1. BeZn2F6 (C222): r²SCAN (remark: doubtful: the cell and its end members may not have kept one structure) excess enthalpy over a mechanical mixture of P6222 BeF$_2$ and P6222 ZnF$_2$ 2.155 meV atom⁻¹